Simulation summary

## KAu3Sn3(0 1 1) slab in Pmmn
DFT-r2SCAN results
vacuum work function: 3.1 eV

## Ti4Hg2N in Fd-3m, (100) surface
r2SCAN+rVV10 results
vacuum work function: 4.0 eV

## Fe3GaSi2(10-13) slab in P-3m1, spin-unpolarized
DFT-r2SCAN results
vacuum work function: 4.8 eV

## Ca2Pd6Sb(0 0 1) slab in C2/m
DFT-r2SCAN results
vacuum work function: 3.9 eV

## V6Si5 in Ibam, (031) surface
DFT-r2SCAN results
vacuum work function: 4.2 eV

## Zr5N2(5 1 0) slab in C2/c
DFT-r2SCAN results
vacuum work function: 3.9 eV

## ordered Ta0.125Nb0.875(1 0 3) slab in I4/mmm
DFT-r2SCAN results
vacuum work function: 3.8 eV

## ThNi2Ge2(1 0 3) slab in I4/mmm, spin-unpolarized
DFT-r2SCAN results
vacuum work function: 4.0 eV

## Mn2VGe(3 3 1) slab in Fm-3m
DFT-r2SCAN results
vacuum work function: 3.9 eV

## Sr2Au3Ge5(1 3 0) slab in Ibam
DFT-r2SCAN results
vacuum work function: 3.8 eV

## Fe3In in Pm-3m, (111) surface
DFT-r2SCAN results
vacuum work function: 4.6 eV

## CeNi2Si2 in I4/mmm, (001) surface
DFT-r2SCAN results
vacuum work function: 2.3 eV

## Ag2C3S3(1 0 0) slab in P-1
DFT-r2SCAN results
vacuum work function: 5.4 eV

## TaMoN2(1 0 3) slab in Pmmn
DFT-r2SCAN results
vacuum work function: 3.8 eV

## Y2ReAl3 in R-3m, (11-23) surface
r2SCAN+rVV10 results
vacuum work function: 3.8 eV

## Sc2TiPt3(1 1 0) slab in Immm
DFT-PBEsol results
vacuum work function: 3.9 eV